Q: What does RPBE against the same mixture give for BaMo3Te3 (P6_3/m, hexagonal) (compare: mixture)?
A: The energy in RPBE above the mixture of its competing phases is 100 meV per atom.

Q: What does r²SCAN+rVV10 give for ordered Cd0.75Zn0.25Se (P-43m, cubic)?
A: The volume is 26.8 Å³ per atom.

Task: estimate the DFT (r2SCAN) result for CsYMo2O8 (P-3m1, trigonal).
Answer: highest vibration at Γ, without the longitudinal shift 972 cm⁻¹, scattering efficiency of the strongest Raman line between 120 and 400 cm⁻¹ 77.8 10⁻⁹ per cm and steradian, scattering efficiency of all the Raman lines between 120 and 400 cm⁻¹, longitudinal ones aside 199.0 10⁻⁹ per cm and steradian and share of the strongest Raman line between 120 and 400 cm⁻¹ in the spectrum's area 15 %

Q: What does r²SCAN+rVV10 give for ordered Ba1.5Ca0.5Sb (Immm, orthorhombic)?
A: The volume is 40.3 Å³ per atom.

Q: What does r²SCAN+rVV10 give for LuYBr3Cl3 (R3, rhombohedral)?
A: The volume is 31.3 Å³ per atom.

Task: estimate the r²SCAN, from the optical spectrum result for KTaS2 (R-3m, rhombohedral) (wavelength: 633, thickness: 10).
Answer: plasma energy of the free electrons 3.42 eV

Q: What does DFT (r2SCAN) give for KTa3O5F6 (P-6, hexagonal)?
A: The density is 5.02 g/cm³ and the cohesive energy is 6.25 eV/atom.

Q: What does Boltzmann equation in PET-MAD, on a structure that the potential relaxed and DFT didn't give for CuGa2Ge2P5 (C2, monoclinic) (temperature: 300)?
A: The share of the lattice thermal conductivity that is tunnelling between modes at 300 K by the Boltzmann equation in a learned potential is 0.0 %, the share of the heat-carrying phonons' scattering that is by four-phonon collisions at 300 K by the Boltzmann equation in a learned potential is 11 % and the free path beyond which half of the heat is carried at 300 K by the Boltzmann equation in a learned potential is 317.9 nm.

Q: What does DFT-LDA give for Cs2K4Au3S2 (Immm)?
A: The formation energy is -0.70 eV per atom.

Task: estimate the anisotropic Eliashberg theory in PBEsol result for Ti4In2CN (P-3m1, trigonal).
Answer: superconducting temperature by anisotropic Eliashberg theory 0.2 K

Q: What does r²SCAN+rVV10 give for LiTlBi2 (P4/mmm, tetragonal)?
A: The volume is 28.0 Å³ per atom.

Q: What does r²SCAN+rVV10 give for LaCu3PO (P4/nmm, tetragonal)?
A: The magnetic moment is 0.00 μB per atom.